When an isolated Sn adatom at the B-type step (triangular microfacet) on Pd(111) is calculated with transition-state theory on PBEsol (remark: the same calculation in r2SCAN+rVV10 missed its lab check on barriers; the program warned about an electronic state), the jump rate per path parallel to the step at its foot, 25 °C is 28000 s⁻¹, the jump rate per path parallel to the step at its foot, 100 °C is 1e+06 s⁻¹, the jump rate per path parallel to the step at its foot, 250 °C is 6.5e+07 s⁻¹ and the jump rate per path parallel to the step at its foot, 400 °C is 6.4e+08 s⁻¹.

When the gas-phase ligand exchange SiH2(CH2CH3)(N(CH3)2) + Zn(C2H5)2 → SiH(CH2CH3)2(N(CH3)2) + ZnH(C2H5) is calculated with transition-state theory with Eckart tunneling on r²SCAN-D4//ωB97X-D3(BJ) (remark: not checked against measurements), the log10 of the high-pressure-limit rate constant (cm³ molecule⁻¹ s⁻¹) at 100 °C is -27.3, the log10 of the high-pressure-limit rate constant (cm³ molecule⁻¹ s⁻¹) at 200 °C is -25.1, the log10 of the high-pressure-limit rate constant (cm³ molecule⁻¹ s⁻¹) at 300 °C is -23.6 and the log10 of the high-pressure-limit rate constant (cm³ molecule⁻¹ s⁻¹) at 400 °C is -22.6.

We ran r²SCAN-D4/SMD//B3LYP-D4 on the aqueous cleavage of the Si-O bond of SiF3-OHf(OH)3 (a cluster model of a silicate of Hf) by OH⁻ (3 further explicit waters, etchant at 1 mol/L, associative path) (remark: this method missed its lab check; includes the metal's uptake of water; the metal may hold too few waters; forms with a further bridge, which can be much lower, were left out) and found that its complexation free energy at 25 °C (reactant complex minus separated reactants) is -86.4 kJ mol⁻¹, its Gibbs free energy difference ΔG at 25 °C of transition state 1 (Si-O formation accompanied by H transfer) with respect to the sum of the isolated reactants is -66.6 kJ mol⁻¹, its ΔG of the first intermediate (adduct) vs. separated reactants at 25 °C is -99.3 kJ mol⁻¹, its ΔG‡ of TS2 (2 H transfers) measured from the separated reactants at 25 °C is -68.0 kJ mol⁻¹, its Gibbs free energy of the second intermediate (adduct) relative to the separated reactants at 25 °C is -84.3 kJ mol⁻¹ and its relative Gibbs energy of TS3 at 25 °C (Si-O bond formation and H transfer, separated reactants = 0) is -60.8 kJ mol⁻¹.

We ran r²SCAN on the 11 O atoms (those within 4 Å of the defect) at an O vacancy (charge 0; the missing O was bonded to 3 In; nearest metals In at 2.0 Å, In at 2.3 Å, In at 2.6 Å, Zn at 3.2 Å and Zn at 3.3 Å) in amorphous In-Zn oxide (In:Zn = 1:1) (remark: not checked against measurements; a learned potential made the glass; it may ionize in a larger cell) and found that its average initial-state O 1s core-level binding energy shift relative to the same atoms in the defect-free structure is 0.18 eV.

We ran r²SCAN+rVV10 on oxygen diffusion in the Cu lattice (remark: the same calculation in r2SCAN missed its lab check) and found that its energy of substitutional O above the most favourable O configuration there is 0.29 eV and its relative stability of the O interstitial (energy above the lowest-energy O state there) is 0.00 eV.

We ran GGA-PBEsol on diffusion of the Ge_Sn-V_Sn complex in rutile SnO₂ in #136 (path: the lowest for long-range travel, charge -4) (remark: depends on the cell's size; a rival form or path lies close; not checked against measurements) and found that its ΔP_min, lowest principal value of the transition-state elastic dipole tensor less the orientational average of the ground-state one (P > 0 for expansion) is 1.9 eV, its middle eigenvalue of ΔP = P_saddle − ⟨P_ground state⟩, with ⟨ ⟩ the average over orientations (positive for lattice expansion) is 12.9 eV and its maximum eigenvalue of the elastic dipole difference P_saddle − ⟨Pgs⟩, with ⟨ ⟩ the average over orientations (positive = expansive) is 18.4 eV.

When the reaction SiHCl3(g) → SiCl3* + H* (dissociative adsorption) at the two atoms of one dimer (bare Ge and bare Ge) on otherwise Cl-covered Ge(001)-2×1 (2.56 nm² cell) is calculated with HSE06-D3(BJ)//r²SCAN+rVV10 (remark: r2SCAN+rVV10 missed its lab check on barriers), the surface reaction barrier from the adsorbed reactant, E_act is 1.06 eV, the saddle-point energy relative to the separated reactants is 0.25 eV, the ΔE‡_rev is 1.99 eV and the overall reaction barrier, maximum energy rise from any state to a subsequent state is 1.06 eV.

We ran r²SCAN on an O atom (bonded to 1 In and 2 Ga; 3.17 Å from the defect) at interstitial H (charge -1; as a hydroxyl; nearest metals In at 2.6 Å, In at 2.6 Å, Ga at 2.7 Å, Ga at 2.8 Å and Ga at 3.0 Å) in amorphous mixed oxide of indium, gallium and zinc in the atomic proportions 1:2:1 (remark: not checked against measurements; a learned potential made the glass; metals trap two of the electrons, and in HSE06 such forms are almost never as stable as charge +1; includes a lasting rearrangement of the glass; without the cell's charged background, about 0.2 eV higher per unit of positive charge; with the core hole its sign may differ) and found that its O 1s binding energy shift in the initial-state approximation, relative to the O mean in the pristine film is 0.14 eV and its initial-state O 1s core-level binding energy shift relative to the same atom in the defect-free structure is 0.23 eV.

When Zr replacing Sc in cubic Sc₂O₃ in #206 (charge state +1, at the Sc site coordinated by 6 O at 2.08–2.16 Å) is calculated with r²SCAN (remark: such values missed their lab check, which had only other elements), the initial-state Sc 2p core-level shift (CLS) in binding energy vs. pristine bulk, mean over 6 atoms 3.3 Å from the defect centre is 0.29 eV and the initial-state Sc 2p core-level shift ΔEB with respect to the perfect crystal for the atom at 3.8 Å from the defect centre is 0.23 eV.

When the reaction C2* → 2 C* on Al/Co-terminated CoAl(110) precovered with 6.6 AlCl per nm² (surface cell area 0.91 nm²) is calculated with r²SCAN+rVV10//rev-vdW-DF2 (remark: not checked against measurements; the slab's lower magnetic state isn't used), the reaction energy at infinite separation of the adsorbed species is -0.23 eV.

We ran HSE06 on r²SCAN geometries on a Zn atom (bonded to 5 O; to 4 O without the defect; 2.72 Å from the defect) at interstitial H (charge -1; as a hydroxyl; nearest metals Zn at 2.4 Å, In at 2.5 Å, Zn at 2.6 Å, In at 2.7 Å and Zn at 2.7 Å) in non-crystalline In-Zn oxide of metal composition In:Zn = 1:2 (remark: such values missed their lab check; a learned potential made the glass; it may ionize in a larger cell; metals trap two of the electrons, and in HSE06 such forms are almost never as stable as charge +1) and found that its ⁶⁷Zn NMR quadrupolar coupling parameter C_Q is 25.8 MHz.

When a free-standing wire, 0.62 nm across and running along [100], of HfAl₃ in #139 (D022, Al₅Hf₂ per repeat unit (7 atoms), T = 300 K, conduction along the nanowire axis) is calculated with RPBE on rescaled r²SCAN geometries (remark: not checked against measurements; very sensitive to the Fermi level; run without spin, though it may be magnetic), the Sharvin conductance is 2.63 G₀, the ballistic conductance per unit area is 0.654 ×10¹⁵ S/m², the Sharvin conductance per unit area relative to the bulk value is 1.28 and the conductivity normalised by its bulk value at the same constant τ is 0.658.